Computed values

Formula  Space group  System  Method  N↑ − N↓ in the atom's Voronoi cell [electrons]
monoclinic HfO2  P2_1/c, #14  La incorporated on the Hf sublattice adjacent to Ta incorporated on the Hf sublattice, charge +1, spin 1/2, about C1 symmetry, nucleus: Hf with 7 O at 2.02 to 2.49 Å, 2.04 Å from the atom with the most spin  r²SCAN on HSE06 geometries  -0.012